DFT results

When a Si dangling bond (backed by two Si and one Ge) near the interface of HfO2/SiO2 on Si0.75Ge0.25(001) strained to Si (0.5 Å into the Si0.75Ge0.25 from interface 1, the upper (001) face of Si0.75Ge0.25 against SiO2) is calculated with TASK (remark: one site in one model; shallow levels aren't counted), the thermodynamically stable charge state for E_F at the Si₀.₇₅Ge₀.₂₅ valence band maximum is 0.00 e and the stable defect charge state at E_F = E_C of Si₀.₇₅Ge₀.₂₅ is -1 e. We ran HSE on Ti on Si's site in β-Si3N4 [P63/m] (in its lowest form at each charge) (remark: the supercell may bias an open shell's anisotropy; not checked against measurements) and found that its Fermi level above E_V at which the stable charge state changes between 0 and -1, for a hydrostatic volume change of -1.5% is 3.664 eV, its Fermi level above E_V at which the stable charge state changes between 0 and -1, for a hydrostatic volume change of +1.5% is 3.529 eV, its ε(0/-1) − E_VBM at -2% biaxial (001) strain is 3.656 eV, its ε(0/-1) − E_VBM at +2% biaxial (001) strain is 3.508 eV, its CTL (0/-1) from the valence band edge at -1% strain, [100] uniaxial loading, most favourable orientation is 3.598 eV and its CTL (0/-1) from the valence band edge at +1% strain, [100] uniaxial loading, most favourable orientation is 3.571 eV. When cleavage through a sheet of Ga on Al sites in the (10-10) plane of AlN [P63mc] (wurtzite structure, 1.62 Ga per nm² or 1 per 4 primitive cells of the plane, neutral cell, cut between atomic planes 1.79 Å apart, with Al and N outermost on both sides) is calculated with r²SCAN (remark: not checked against measurements), the change in work of separation per Ga solute atom vs. the undoped crystal, without surface relaxation is -0.45 eV, the critical cleavage stress σ_c for rigid separation is 44.1 GPa and the relative shift of the maximum traction from the pure-crystal value is -1.0 %. We ran LAK ΔSCF on r²SCAN geometries on an O atom (of a hydroxyl; neighbours Ga at 1.94 Å (which has 6 O), Ga at 2.07 Å (5 O), Zn at 2.50 Å (5 O); H at 0.972 Å; 0.97 Å from the defect) at interstitial H (charge -1; as a hydroxyl; nearest metals Ga at 2.4 Å, Ga at 2.5 Å, Zn at 2.5 Å, Ga at 2.6 Å and In at 2.7 Å) in a-InGaZnO₄ obtained at a quenching rate of 3 K ps⁻¹ (remark: a learned potential made the glass; metals trap two of the electrons, and in HSE06 such forms are almost never as stable as charge +1; includes a lasting rearrangement of the glass; without the cell's charged background, about 0.2 eV higher per unit of positive charge) and found that its oxygen 1s core-level binding energy minus its mean value in the film without defects is 1.14 eV. We ran RPBE//r²SCAN+rVV10 on the etch step *OH + *OH → *O + H2O(g) (H2O forming from OH and a neighbouring OH; once the site has reacted with 2 HCl) on bare tetragonal SrTiO3(001), SrO-ended (1.21 nm² cell) (remark: not checked against measurements; a higher saddle may lie on the way; the initial surface may have a lower form; the saddle covers only a later part of the step) and found that its reaction barrier is 0.33 eV and its max_(i<j) (E_j − E_i) along the reaction path, including desorption is 0.91 eV. When the dissociation of adsorbed Hacac into adsorbed acac and H on Rh(211) (Hacac: acetylacetone (enol), acac: acetylacetonate) is calculated with optB88-vdW//rev-vdW-DF2 (remark: the same calculation in rev-vdW-DF2 missed its lab check), the reaction barrier measured from the adsorbed reactant is 0.75 eV and the transition-state level on the energy profile, with the gas-phase reactant as zero is -1.28 eV. We ran r²SCAN on W [Im-3m] (in uniaxial strain normal to (111), lateral lattice held) and found that its length of the most stretched W–W bond at 33% tensile strain is 3.648 Å, its length of the most stretched W–W bond at 36% tensile strain is 3.730 Å and its length of the most stretched W–W bond at 39% tensile strain is 3.812 Å. When an In atom (with a share of the trapped electrons; neighbours O at 2.27, 2.31, 2.38 and 2.49 Å; nearest metal Ga at 2.88 Å; 3.28 Å from the defect) at an O vacancy holding one H (charge -1; as H on metal; the missing O was bonded to 3 Ga and 1 Zn; nearest metals Ga at 2.0 Å, Ga at 2.2 Å, Ga at 2.4 Å, Zn at 2.4 Å and Ga at 3.0 Å) in amorphous mixed oxide of indium, gallium and zinc in the atomic proportions 1:3:2 is calculated with HSE06 ΔSCF on r²SCAN geometries (remark: not checked against measurements; a learned potential made the glass; it may ionize in a larger cell; metals trap two of the electrons, and in HSE06 such forms are almost never as stable as charge +1; includes a lasting rearrangement of the glass; without the cell's charged background, about 0.2 eV higher per unit of positive charge), the indium 3d core-level binding energy minus its mean value in the film without defects is -0.92 eV. We ran r²SCAN+rVV10 on Sb adatom on a free-standing 1T-PtSe₂ monolayer with a nearest-neighbour Se divacancy across the layer, one vacancy in the top and one in the bottom face (remark: not checked against measurements; leaving the opening costs more) and found that its ΔE‡ for passage through the sheet, relative to the landing site is 1.77 eV. We ran r²SCAN+rVV10 on polar orthorhombic (Pca21) ZrO₂ with Be on 3.12% of the cation sites and compensating vacancies on 1.56% of the O sites ((001) epitaxial film, 0% biaxial strain, alloy modeled by one Zr₃₁BeO₆₃ SQS) and found that its average effective coordination number of Be is 3.0, its mean Be bond length is 1.564 Å, its average effective coordination number of Zr is 6.6, its mean Zr bond length is 2.141 Å, its average effective coordination number of O is 3.3 and its mean O bond length is 2.114 Å. When MoF6 adsorbed on a full inhibitor layer of butylphosphonic acid (bound by BuPO3H2 + OH* → PC4H10O3* + H2O; 3.4 per nm²) on a-SiO₂ with a surface OH coverage of 4.1 per nm² (1.45 nm² surface unit cell, gas-phase pressure of 10 Pa) is calculated with transition-state theory on HSE06-D3(BJ)//r²SCAN+rVV10 (remark: not checked against measurements; one patch of a glass that a learned potential made; the slab has a lower form; with estimated vibrations), the common logarithm of the fraction of sites occupied by the intact molecule at equilibrium at 400 °C, disregarding reactions is -8.7. We ran rev-vdW-DF2 on SiIOCH(CH2N(CH3)2)(CH3) adsorbed on Ni/Si-terminated NiSi(111) (remark: this method missed its lab check) and found that its formation energy (against CH4(g), NH3(g), H2O(g), SiH4(g), HI(g) and H2(g)) is 1.26 eV.